hexagonal NiSe (nickel monoselenide) (P63/mmc), at the lattice parameters of NiS | DFT-PBEsol | mean distance to the nearest neighbour: 2.340 Å | mean distance from the Se site to its 6 nearest neighbours: 2.340 Å
trigonal CaCd2As2 (P-3m1), at the lattice parameters of CaCd2Sb2 | DFT-PBEsol | mean distance to the nearest neighbour: 2.909 Å | mean distance from the As site to its 7 nearest neighbours: 3.019 Å
CaC2 (I4/mmm), +2.4% biaxial strain in the (100) plane, other dimensions held | DFT-PBEsol | mean distance to the nearest neighbour: 1.714 Å | shortest distance from Ca to its first shell of neighbours: 2.611 Å | longest distance from Ca to its first shell of neighbours: 2.805 Å
orthorhombic NbC (columbium carbide) (Cmcm), at the lattice parameters of NbB | DFT-PBEsol | mean distance to the nearest neighbour: 2.099 Å | mean distance from the C site to its 2 nearest neighbours: 2.188 Å
tetragonal TiRu2 (I4/mcm), at the lattice parameters of TiSb2 | DFT-PBEsol | mean distance to the nearest neighbour: 2.772 Å | mean distance from the Ru site to its 5 nearest neighbours: 2.808 Å
rhombohedral ordered AlP0.75Sb0.25 (R3m), at the lattice parameters of Al4P3As | DFT-r2SCAN | mean distance to the nearest neighbour: 2.349 Å | mean distance from the Sb site to its 4 nearest neighbours: 2.531 Å
hexagonal TiC2 (titanium dicarbide) (P6/mmm), at the lattice parameters of TiB2 | DFT-PBEsol | mean distance to the nearest neighbour: 1.948 Å | mean distance from the C site to its 3 nearest neighbours: 1.742 Å
TiRuCN (P3m1), on the lattice of TiNbCN | DFT-PBEsol | mean distance to the nearest neighbour: 2.037 Å | mean distance from the Ru site to its 6 nearest neighbours: 2.232 Å
tetragonal ordered Ge0.5Si0.5C (P-4m2), ε = +1% along [001], all other strain components zero | DFT-PBEsol | mean distance to the nearest neighbour: 1.920 Å | shortest distance from C to its first shell of neighbours: 1.903 Å | longest distance from C to its first shell of neighbours: 1.973 Å
cubic ceric oxide, (001) in-plane biaxial strain of +2%, no out-of-plane cell relaxation | DFT-r2SCAN | mean distance to the nearest neighbour: 2.385 Å | shortest distance from O to its first shell of neighbours: 2.385 Å | longest distance from O to its first shell of neighbours: 2.385 Å
trigonal TiWN (P3m1), at the lattice parameters of TiWC | DFT-PBEsol | mean distance to the nearest neighbour: 2.091 Å | mean distance from the N site to its 6 nearest neighbours: 2.099 Å
tetragonal Mo3Al5 (P4/mmm), at the lattice parameters of Nb3Al5 | DFT-PBEsol | mean distance to the nearest neighbour: 2.782 Å | mean distance from the Mo site to its 12 nearest neighbours: 2.829 Å